{"compound": "TaSi₂", "space_group": "P6₂22", "system": "V_Si–O complex, O in 1-fold Si coordination", "method": "PBEsol on rescaled r²SCAN geometries", "remark": "not checked against measurements", "interstitial O–vacancy binding energy without zero-point correction (positive = attractive) [eV]": 1.73, "trapping energy of interstitial oxygen at the vacancy (positive if trapping is favourable, including r2SCAN zero-point energy) [eV]": 1.73}
{"compound": "an O vacancy with 2 N in place of 2 O beside it near the interface of Al2SiO5 on GaN(0001)", "system": "0.8 Å into the amorphous Al2SiO5 from interface 1, the Ga face, (0001), of GaN against Al2SiO5", "method": "DFT-r2SCAN", "remark": "one site in one model; a metastable level in HSE06; involves a charge at which two N have bonded as N2 or its anion; the defect moves or rebonds away from this site; includes a wider rearrangement of the stack; an unsure charge correction; the same calculation in HSE06 missed its lab check", "defect transition level (+3/+2) above E_V of GaN [eV]": 1.85}
{"compound": "PtS₂ under PtSSe (Se-Pt-S from the bottom), AbC AcB-stacked bilayer", "system": "site order bottom to top, uppercase = anion, coherently strained layers", "method": "rev-vdW-DF2", "remark": "not checked against measurements", "electrostatic potential step Δφ across the slab (vacuum above minus below) [mV]": -403.8, "interlayer shear mode frequency in the rigid-layer approximation [1/cm]": 20.7, "rigid-layer compressional mode frequency [1/cm]": 29.4}
{"compound": "amorphous In-Ga-Zn oxide (In:Ga:Zn = 1:4:1)", "system": "Ga atom (bonded to 4 O; 2.77 Å from the defect) at an O vacancy holding two H (charge +2; as one H on metal and a hydroxyl; the missing O was bonded to 1 In, 1 Ga and 1 Zn; nearest metals Ga at 2.1 Å, Zn at 2.2 Å, In at 2.7 Å, Ga at 2.8 Å and Zn at 3.1 Å)", "method": "HSE06 on r²SCAN geometries", "remark": "such values missed their lab check; a learned potential made the glass", "C_Q(⁷¹Ga) [MHz]": 14.0}
{"compound": "reaction cyclo[CCCHCHCH]* → CCHCHCHC* on Al-terminated D023-ZrAl3(110)", "method": "harmonic transition-state theory on rev-vdW-DF2", "remark": "this method missed its lab check on barriers", "log10 of the forward rate coefficient in s⁻¹ at 200 °C": 3.2, "log10 of the forward rate coefficient in s⁻¹ at 300 °C": 5.0, "log10 of the forward rate coefficient in s⁻¹ at 400 °C": 6.3, "log10(k_−1/s⁻¹), reverse step, T = 300 °C": 10.0}
{"compound": "amorphous Si3N4 with 4.3 NH2 and 4.3 NH per nm²", "system": "etch step (*N)3Si(NH2) + HF(g) + HF(g) → (*N)3SiF + HF(g) + NH3(g) (HF replacing NH2, with a second HF as the proton's relay), at a site where one Si atom starts bonded to N at 1.73, N at 1.73, N at 1.79, N at 1.79 Å, 1.16 nm² cell", "method": "transition-state theory on HSE06-D3(BJ)//r²SCAN+rVV10", "remark": "r2SCAN+rVV10 missed its lab check on barriers; a higher saddle may lie on the way; its edge-sharing tetrahedra may be unusually reactive; one patch of a glass that a learned potential made; one site of one small amorphous model; the saddle covers only a later part of the step; the surface is metastable, as it has a lower form", "log10 of the first-order rate constant in s⁻¹ for reaction of the adsorbed reactant at 25 °C": -1.5, "log10 of the first-order rate constant in s⁻¹ for reaction of the adsorbed reactant at 250 °C": 4.4, "log10 of the first-order rate constant in s⁻¹ for reaction of the adsorbed reactant at 600 °C": 7.6}
{"compound": "cubic GaP", "system": "gallium-site mercury (Hg_Ga), charge 0, spin 1/2, about Cs symmetry, nucleus: Ga with 4 P at 2.34 to 2.37 Å, 2.34 Å from the atom with the most spin, mean of 2 alike", "method": "DFT-HSE06", "remark": "probably depends on the cell's size; sensitive to the k-mesh; the isotropic part lacks core polarization", "Fermi contact term for ⁶⁹Ga [MHz]": -40.6, "Ga-69 dipolar hyperfine constant A_dip (A∥ = A_iso + 2A_dip) [MHz]": 2.35}
{"compound": "an extra Y atom in hydrogenated amorphous carbon (a-C:H) with 36% H", "system": "mean over cells' lowest sites", "method": "DFT-r2SCAN", "remark": "not checked against measurements; the glass is a bond-switching model; an electronic state is unsure; charge or spin leaves the guest in some cells; inside a band", "trap level E_t − E_v (2+/+) [eV]": -0.71}